Computed values

When Ca17AgMo5TcO36 (P1) is calculated with r2SCAN, the mean atomic volume is 13.8 Å^3/atom. When La4Gd2O9 (lanthanum gadolinium oxide) (C2/m) is calculated with HSE06, the mean atomic volume is 16.1 Å^3/atom. When Cu2ZnSiSe2S2 (C2) is calculated with HSE06, the mean atomic volume is 19.8 Å^3/atom. When Ba2AgInO4 (P4/mmm) is calculated with r2SCAN, the mean atomic volume is 18.6 Å^3/atom. When ordered Ga0.5Al0.5S (R3m) is calculated with r2SCAN+rVV10, the mean atomic volume is 21.6 Å^3/atom. When MgAl15Hf7O36(PO4) (Pm) is calculated with r2SCAN0, the mean atomic volume is 11.0 Å^3/atom. We ran r2SCAN on LaGaAl44Si14 (P4/m) and found that its mean atomic volume is 15.8 Å^3/atom. We ran r2SCAN+rVV10 on In31NbSe32 (indium niobium selenide) (R3m) and found that its mean atomic volume is 29.1 Å^3/atom. We ran r2SCANh on Cu16TcB15S32 (P-4) and found that its mean atomic volume is 14.3 Å^3/atom. When BaCd18Zn17Se36 (P-4m2) is calculated with HSEsol, the mean atomic volume is 25.5 Å^3/atom. When Mg10In2O13 (magnesium indium oxide) (P-1) is calculated with r2SCAN, the mean atomic volume is 10.2 Å^3/atom. When LaIr2Ge2 (lanthanum iridium germanide) (I4/mmm) is calculated with r2SCAN, the mean atomic volume is 18.7 Å^3/atom. We ran r2SCAN on Ni5Ge3 (nickel germanide) (R-3m) and found that its mean atomic volume is 13.1 Å^3/atom. We ran r2SCAN on KTlYInSe4 (P2/m) and found that its mean atomic volume is 28.5 Å^3/atom. We ran r2SCAN on Co4Ni5Al (Cmmm) and found that its mean atomic volume is 10.8 Å^3/atom. When VBO4 (Pnma) is calculated with r2SCAN+rVV10, the mean atomic volume is 12.1 Å^3/atom. We ran r2SCAN+U on Ca4Ni3Sc(P2O7)4 (P1) and found that its mean atomic volume is 11.5 Å^3/atom. When Ga2Ge2SeS (R3m) is calculated with r2SCAN+rVV10, the mean atomic volume is 23.1 Å^3/atom. When ErRh3Si2 (Cccm) is calculated with r2SCAN, the mean atomic volume is 15.6 Å^3/atom. We ran r2SCAN+rVV10 on Na2ZnSn2As4 (P-4m2) and found that its mean atomic volume is 24.8 Å^3/atom. We ran SCAN on Hf12O23 (P1) and found that its mean atomic volume is 14.2 Å^3/atom. We ran PBEsol on YZrAs2 (R-3m) and found that its mean atomic volume is 21.5 Å^3/atom. We ran r2SCAN on PmAl3 intermetallic (P6_3/mmc) and found that its mean atomic volume is 20.7 Å^3/atom. We ran r2SCAN+rVV10 on Tl2Pb2S3 (R-3m) and found that its mean atomic volume is 27.7 Å^3/atom.